SnSeHBr (R3m); r2SCAN+D3(BJ); energy of formation 0.02 eV/atom